At the r2SCAN+rVV10 level, melt-quenched amorphous HfLaSiOx (Hf:La:Si = 52:25:23) (remark: a learned potential made the glass) shows a volumetric mass density of 7.010 g/cm^3, an elastic modulus (E) of 105 GPa, an average cation CN of 5.93, a mean bond length of 2.150 Å and a ΔEf of -3.58 eV per atom.
According to r2SCAN with HSE06's shift, melt-quenched amorphous HfAlZrTiOx (Hf:Al:Zr:Ti = 60:19:16:5) (remark: a learned potential made the glass) has a theoretical optical gap E_opt from Tauc extrapolation of 4.81 eV and a refractive index at a wavelength of 633 nm of 2.049.